First-principles data

(010)-oriented VTaO4 surface [C2/m, No. 12], VTaO4-terminated, with VTaO4 beneath, from the bulk band edges
functional: r²SCAN+U
E_vac − E_VBM: 5.2 eV

(103)-oriented Ga2Ir3Mg surface [P4/mmm, No. 123], Ga2Ir3Mg-terminated, with Ga2Ir3Mg beneath
functional: r²SCAN
E_surf: 1.9 J/m2

(110)-oriented V2TaMnO8 surface [Cmmm, No. 65], terminated by 2 O, with 2 V beneath
functional: r²SCAN
vacuum work function: 5.8 eV

Co2CaO4 [Pnma, No. 62], La_{Ca} defect
functional: r²SCAN with HSE06 band edges
remark: further charges may be stable
ZPL (h⁺ capture at q = 0): 2.51 eV
relaxation energy for hole capture in charge state 0: 0.32 eV
average phonon energy ⟨ħω⟩ for hole trapping at a defect of charge 0: 57 meV
lower bound on the HR factor for hole capture at charge 0: 5.5
classical activation energy for non-radiative capture of a hole by the defect with charge 0: 3.79 eV
emission peak energy for radiative hole capture in charge state 0: 2.19 eV